{"compound": "BeHg3SeTe3", "space_group": "Amm2", "method": "HSE06 hybrid DFT", "calculated band gap [eV]": 0.5}
{"compound": "ZrTe2O6", "space_group": "P-3m1", "method": "evGW@r2SCAN", "calculated band gap [eV]": 5.8}
{"compound": "C10H22MnN4O16P4", "space_group": "P-1", "method": "SOGGA", "calculated band gap [eV]": 2.3}
{"compound": "CaIn2Ge", "space_group": "Fm-3m", "system": "at the lattice parameters of Li2CaGe", "method": "HSEsol", "calculated band gap [eV]": 0.0}
{"compound": "Ti2WNb3C6", "space_group": "P-3m1", "method": "DFT (PBEsol)", "calculated band gap [eV]": 0.0}
{"compound": "CdLiLaAs2", "space_group": "P3m1", "system": "biaxially strained by -1.5% in the (0001) plane", "method": "DFT (PBEsol)", "calculated band gap [eV]": 0.6}
{"compound": "BaKP", "space_group": "F-43m", "method": "RS-DDH", "calculated band gap [eV]": 2.0}
{"compound": "digallium tetrabromide (GaBr2)", "space_group": "Cm", "method": "DD-PBE0", "calculated band gap [eV]": 4.4}